DFT results

Calculations on IrTi/Al$_{2}$O$_{3}$ with r2SCAN with HSE06 band edges (remark: a learned potential made the glass; doubtful) yield a p-type barrier height of 4.35 eV.
Calculations on Hf$_{x}$Ti$_{1-x}$O$_{2}$ (x = 0.6) deposited on GaN with r2SCAN with hybrid band edges (remark: a learned potential made the glass) yield a valence band offset (barrier for holes) of 0.921 eV.
Calculations on BiCu/ZrO$_{2}$ with r2SCAN with HSE06 band edges (remark: a learned potential made the glass; doubtful) yield a p-type barrier height of 3.51 eV.
Calculations on Mo3Ir on amorphous HfO2 with r2SCAN with HSE06 band edges (remark: a learned potential made the glass; doubtful) yield a p-type barrier height of 3.92 eV.
Calculations on Ba$_{0.7}$La$_{0.3}$O$_{1.15}$ deposited on 4H-SiC with r2SCAN with hybrid band edges (remark: a learned potential made the glass) yield a valence band offset (barrier for holes) of 1.54 eV.
Calculations on CaIr on amorphous ZrO2 with r2SCAN with HSE06 band edges (remark: a learned potential made the glass; doubtful) yield a p-type barrier height of 4.31 eV.
Calculations on 1L Bi$_{2}$Te$_{3}$ contacted by TiC(100) with r2SCAN+rVV10 with HSE06 band edges (remark: this method failed a lab check: a barrier's change between two contacts, against spectra) yield a p-type barrier height of 1.09 eV.
Calculations on Pt3Be on amorphous SiO2 with r2SCAN with HSE06 band edges (remark: a learned potential made the glass; doubtful) yield a p-type barrier height of 4.24 eV.
With r2SCAN with HSE06 band edges, we obtain for Os$_{3}$Mo/HfO$_{2}$ (remark: a learned potential made the glass; doubtful) a p-type barrier height of 3.66 eV.
With r2SCAN with HSE06 band edges, we obtain for Zr$_{3}$Hf/ZrO$_{2}$ (remark: a learned potential made the glass; doubtful) a p-type barrier height of 4.20 eV.
Calculations on Ta3Lu on amorphous HfO2 with r2SCAN with HSE06 band edges (remark: a learned potential made the glass; doubtful) yield a p-type barrier height of 4.44 eV.
Calculations on CoHf on amorphous SiO2 with r2SCAN with HSE06 band edges (remark: a learned potential made the glass; doubtful) yield a p-type barrier height of 5.54 eV.
With r2SCAN+rVV10 with HSE06 band edges, we obtain for the RuAl(100)/PbSe(100) contact, coincidence cell 2 (remark: this method failed a lab check: a barrier's change between two metals on one substrate) a p-type barrier height of 0.388 eV.
With r2SCAN+rVV10 with HSE06 band edges, we obtain for the NiMnSb(111)/Bi$_{2}$Se$_{3}$(0001) contact (remark: this method failed a lab check: a barrier's change between two metals on one substrate) a p-type barrier height of 0.783 eV.
Calculations on the Cr$_{3}$C$_{2}$(001)/Bi$_{2}$OS$_{2}$(001) contact with r2SCAN+rVV10 with HSE06 band edges (remark: this method failed a lab check: a barrier's change between two metals on one substrate) yield a p-type barrier height of 1.44 eV.
Calculations on Zn$_{3}$Ti/Al$_{2}$O$_{3}$ with r2SCAN with HSE06 band edges (remark: a learned potential made the glass; doubtful) yield a p-type barrier height of 4.58 eV.
With r2SCAN with HSE06 band edges, we obtain for Mg$_{3}$Si/HfSiO$_{4}$ (remark: a learned potential made the glass; doubtful) a p-type barrier height of 5.21 eV.
Calculations on Ni$_{3}$Lu/SiO$_{2}$ with r2SCAN with HSE06 band edges (remark: a learned potential made the glass; doubtful) yield a p-type barrier height of 5.17 eV.
Calculations on LaPO$_{4}$ deposited on GaN with r2SCAN with hybrid band edges (remark: a learned potential made the glass) yield a valence band offset (barrier for holes) of 1.06 eV.
With r2SCAN with HSE06 band edges, we obtain for CaNi on amorphous ZrO2 (remark: a learned potential made the glass; doubtful) a p-type barrier height of 4.41 eV.
Calculations on Bi$_{3}$Ru/SiO$_{2}$ with r2SCAN with HSE06 band edges (remark: a learned potential made the glass; doubtful) yield a p-type barrier height of 5.14 eV.
Calculations on Pb3Ru on amorphous HfSiO4 with r2SCAN with HSE06 band edges (remark: a learned potential made the glass; doubtful) yield a p-type barrier height of 4.55 eV.
With r2SCAN with HSE06 band edges, we obtain for BeNi/Al$_{2}$O$_{3}$ (remark: a learned potential made the glass; doubtful) a p-type barrier height of 4.40 eV.
Calculations on Fm-3m Ag(110) on R-3m Bi2Se3(0001) with r2SCAN+rVV10 with HSE06 band edges (remark: this method failed a lab check: a barrier's change between two metals on one substrate) yield a p-type barrier height of 1.29 eV.
With r2SCAN with hybrid band edges, we obtain for amorphous Sc0.6Al0.4O1.5 on GaN (remark: a learned potential made the glass) a valence band offset (barrier for holes) of 1.12 eV.
Calculations on CrSi$_{3}$/Al$_{2}$O$_{3}$ with r2SCAN with HSE06 band edges (remark: a learned potential made the glass; doubtful) yield a p-type barrier height of 4.14 eV.
Calculations on Nb3Y on amorphous Al2O3 with r2SCAN with HSE06 band edges (remark: a learned potential made the glass; doubtful) yield a p-type barrier height of 4.80 eV.
With r2SCAN with HSE06 band edges, we obtain for Zn$_{3}$Au/HfO$_{2}$ (remark: a learned potential made the glass; doubtful) a p-type barrier height of 3.85 eV.
With r2SCAN with HSE06 band edges, we obtain for Hf on amorphous SiO2 (remark: a learned potential made the glass; doubtful) a p-type barrier height of 5.53 eV.
With r2SCAN with hybrid band edges, we obtain for HfSiO$_{4}$ deposited on 4H-SiC (remark: a learned potential made the glass) a valence band offset (barrier for holes) of 2.86 eV.
With r2SCAN+rVV10 with HSE06 band edges, we obtain for the TaS$_{2}$(0001)/Bi$_{2}$Se$_{3}$(0001) contact (remark: this method failed a lab check: a barrier's change between two metals on one substrate) a p-type barrier height of 0.185 eV.
Calculations on Tm$_{0.7}$Si$_{0.3}$O$_{1.65}$ deposited on GaN with r2SCAN with hybrid band edges (remark: a learned potential made the glass; 4f levels left out) yield a valence band offset (barrier for holes) of 1.08 eV.